DFT results

Within DFT-r2SCAN, the neutral Bi_Te defect (site 1 of 2) in Bi1 Te3 Y4 (I4/mmm) (pure-element reservoirs, 40-atom supercell) is found to have a formation energy E_f of 0.69 eV.
The neutral Pd_Te defect in Ge1 Pd1 Te1 (P213) (pure-element reservoirs, 24-atom supercell) was studied in r2SCAN+rVV10 (remark: doubtful: it includes the strain energy of another functional's geometry), where its formation energy E_f equals 1.57 eV.
The neutral V_Se defect (next to 2 Ge and 1 Pd) in a sheet of Ge1 Pd1 Se4 (pure-element reservoirs, 36-atom supercell) was studied in DFT-r2SCAN, where its formation energy E_f equals 0.68 eV.
Within DFT-PBEsol, the neutral V_Al defect in Al2 Cu1 Rh3 (P4/mmm) (pure-element reservoirs, 24-atom supercell) is found to have a formation energy E_f of 4.27 eV.
Within DFT-HSE06, the neutral Ti_Zn defect in N2 Ti1 Zn1 (I-42d) (pure-element reservoirs, 40-atom supercell) (remark: doubtful: it includes the strain energy of another functional's geometry) is found to have a formation energy E_f of -1.08 eV.
Within DFT-PBEsol, the neutral V_Sn defect (site 1 of 5) in Ge11 Sn5 (P1) (supercell size: 48 atoms, chemical potential limit: Ge-rich) is found to have a formation energy E_f of 0.29 eV.
Within DFT (LDA), the neutral V_S defect (6-fold site) in Ag1 In1 S2 (R3m) (pure-element reservoirs, 28-atom supercell) (remark: doubtful: it includes the strain energy of another functional's geometry) is found to have a formation energy E_f of 2.05 eV.
Within mBEEF, the neutral V_Pt defect (site 5 of 5) in Mn1 Nb1 Pt14 (P4/mmm) (pure-element reservoirs, 32-atom supercell) (remark: doubtful: it includes the strain energy of another functional's geometry) is found to have a formation energy E_f of 1.62 eV.